crystal, space group, system, theory, remark, result
tetragonal CdHg₂Zn₂Te₅, I-4m2, -, HSE06, -, calculated minimum direct band gap 0.914 eV
cubic ordered Zr₃In₀.₅Al₀.₅, Pm-3, "neutral vacant In site, 32-atom cell, from the pure elements", rMS-RPBEl, doubtful: it includes the strain energy of another functional's geometry, formation enthalpy 3.66 eV
trigonal RbHgTlCl₆, P312, -, HISS, -, conduction-band effective mass 0.85 m₀
rhombohedral Ca₃PtZn₈, R-3m, "neutral vacant Ca site (20-fold site), 48-atom cell", r2SCAN, -, electronic density of states near the Fermi level (within about 0.4 eV) 0.419 states/eV per atom
VNICl₃, -, "S on the Cl site (site 3 of 3) in a sheet, 5.56% S", PBEsol, doubtful, VBM depth below vacuum 6.40 eV
WMoRu5Co, Amm2, -, HSE06, -, electronic density of states near the Fermi level (within about 0.4 eV) 0.604 states/eV per atom
Mg2CoSn, P63/mmc, -, SevenNet-0 (machine-learned potential), -, min. optical phonon freq. at Γ (imag. as negative) 78.06 cm⁻¹
Ti2W, P-3m1, "neutral Ti vacancy, 27-atom cell", r2SCAN, doubtful: the result may have an error that comes from the set-up or the analysis, average outward breathing displacement of the defect's nearest neighbours -0.022 angstrom
rhombohedral SrCdAsI, R-3m, -, r2SCAN+D3(BJ), -, reciprocal of the direction-averaged inverse hole effective mass 0.338 m₀
YPSe4, P-1, "sheet, 1 layer", HISS, -, calculated band gap 2.79 eV
P, Amm2, "neutral Cu interstitial, 24-atom cell, from the pure elements", HSE06+D3(BJ), doubtful: it includes the strain energy of another functional's geometry, formation enthalpy 0.37 eV
monoclinic Sc₄PAsSb₂, P2/m, "Te on the As site, 1 in 4", HSE06, doubtful: it includes the strain energy of another functional's geometry, substitution energy 0.38 eV